Simulation summary

an optimally tuned hybrid with spin-orbit coupling predicts that Ca2Hf7O16 (R-3) has a computed band gap of 6.81 eV. HSE06 hybrid DFT predicts that AlPO4 (I-4) has a computed band gap of 7.67 eV. In experiments on AlPO4 (phase not stated), the optical gap is 8.1 eV. HSE06 hybrid DFT gives orthorhombic PrGaO3 (remark: 4f levels left out) a computed band gap of 5.52 eV. HSE06+D3 predicts that BiSeCl (Pnma) has a computed band gap of 2.36 eV.